Sr₅MgZn₂ in No. 140 by r2SCAN meta-GGA → plasma energy ħω_p 1.70 eV, root-mean-square Fermi velocity 2.10 ×10⁵ m/s, product of electrical resistivity ρ and carrier mean free path λ 38.8 ×10⁻¹⁶ Ω m², smallest principal plasma frequency 1.45 eV, Drude plasma energy (maximum over directions) 1.81 eV, ρ × λ (best axis) 34.7 ×10⁻¹⁶ Ω m²
La₂Ag₃ in No. 63 by r2SCAN meta-GGA → plasma energy ħω_p 2.78 eV, root-mean-square Fermi velocity 3.08 ×10⁵ m/s, product of electrical resistivity ρ and carrier mean free path λ 21.8 ×10⁻¹⁶ Ω m², smallest principal plasma frequency 1.78 eV, Drude plasma energy (maximum over directions) 3.53 eV, ρ × λ (best axis) 13.9 ×10⁻¹⁶ Ω m²
Ba8Rh2Pd in C2/m by r2SCAN meta-GGA → plasma energy ħω_p 2.06 eV, root-mean-square Fermi velocity 3.39 ×10⁵ m/s, product of electrical resistivity ρ and carrier mean free path λ 42.3 ×10⁻¹⁶ Ω m², smallest principal plasma frequency 2.00 eV, Drude plasma energy (maximum over directions) 2.13 eV, ρ × λ (best axis) 39.6 ×10⁻¹⁶ Ω m²
BaSrIr in P21/m by r2SCAN+rVV10 → plasma energy ħω_p 1.75 eV, root-mean-square Fermi velocity 2.71 ×10⁵ m/s, product of electrical resistivity ρ and carrier mean free path λ 48.1 ×10⁻¹⁶ Ω m², smallest principal plasma frequency 1.51 eV, Drude plasma energy (maximum over directions) 1.98 eV, ρ × λ (best axis) 39.6 ×10⁻¹⁶ Ω m²
Sr₄RhSn in No. 15 by r2SCAN meta-GGA → plasma energy ħω_p 1.44 eV, root-mean-square Fermi velocity 3.05 ×10⁵ m/s, product of electrical resistivity ρ and carrier mean free path λ 82.7 ×10⁻¹⁶ Ω m², smallest principal plasma frequency 0.85 eV, Drude plasma energy (maximum over directions) 1.94 eV, ρ × λ (best axis) 55.4 ×10⁻¹⁶ Ω m²
Zr₄TaC₄ in No. 87 by r2SCAN meta-GGA → plasma energy ħω_p 3.34 eV, root-mean-square Fermi velocity 3.84 ×10⁵ m/s, product of electrical resistivity ρ and carrier mean free path λ 19.0 ×10⁻¹⁶ Ω m², smallest principal plasma frequency 3.08 eV, Drude plasma energy (maximum over directions) 3.46 eV, ρ × λ (best axis) 19.0 ×10⁻¹⁶ Ω m²
Zr₂CuSi in No. 11 by r2SCAN meta-GGA → plasma energy ħω_p 2.69 eV, root-mean-square Fermi velocity 2.98 ×10⁵ m/s, product of electrical resistivity ρ and carrier mean free path λ 21.6 ×10⁻¹⁶ Ω m², smallest principal plasma frequency 1.74 eV, Drude plasma energy (maximum over directions) 3.87 eV, ρ × λ (best axis) 11.1 ×10⁻¹⁶ Ω m²
Ba₆RhN in No. 12 by r2SCAN+rVV10 → plasma energy ħω_p 1.21 eV, root-mean-square Fermi velocity 2.13 ×10⁵ m/s, product of electrical resistivity ρ and carrier mean free path λ 76.6 ×10⁻¹⁶ Ω m², smallest principal plasma frequency 0.88 eV, Drude plasma energy (maximum over directions) 1.49 eV, ρ × λ (best axis) 54.2 ×10⁻¹⁶ Ω m²